First-principles data

- anatase HfO2: RPBE calculated band gap 4.50 eV [experiment: HfO2 (phase not stated): band gap 5.68 eV]
- NbTaRb2O6 in Fm-3m: DFT (PBEsol) calculated smallest direct gap 1.693 eV